Computed values

Within GGA-PBEsol, CdZn4Te5 (R3m) (remark: doubtful) is found to have a mean clamped-ion dielectric constant of 9.139 and a static refractive index n(0) averaged over directions of 3.023.
Within HSE, Al$_2$BAs$_3$ (No. 156) (+1% axial strain along [0001] at fixed cross-section) is found to have a calculated minimum direct band gap of 1.203 eV.